Simulation summary

1. Lu6WO12 (space group R-3): r2SCAN magnetic moment 0.0 μB/atom
2. Rb$_2$TcBr$_6$ (space group #225): r2SCAN+rVV10 magnetic moment 0.0 μB/atom
3. ThCr2Si2-type BaZn$_2$As$_2$: r2SCAN+rVV10 magnetic moment 0.0 μB/atom
4. ordered ZrSe$_{1.5}$S$_{0.5}$ (space group #6): r2SCAN+rVV10 magnetic moment 0.0 μB/atom
5. Ca$_2$PN$_3$ (space group #64): r2SCAN+U+rVV10 magnetic moment 0.0 μB/atom
6. Sr$_2$O(CN$_2$) (space group #15): rev-vdW-DF2 magnetic moment 0.0 μB/atom
7. ZnAlPS (space group #160): PBEsol magnetic moment 0.0 μB/atom
8. RbLaSe4 (space group P4/nbm): r2SCAN+rVV10 magnetic moment 0.0 μB/atom
9. ScHfMo4 (space group F-43m): r2SCAN magnetic moment 0.0 μB/atom
10. tetragonal BaN₂Ti (space group P4/nmm, #129): r2SCAN magnetic moment 0.0 μB/atom
11. calcite-type titanium borate (space group #167): r2SCAN (remark: the magnetic order is undecided) magnetic moment 0.2 μB/atom
12. LaPaTe$_4$ (space group #166): r2SCANh magnetic moment 0.0 μB/atom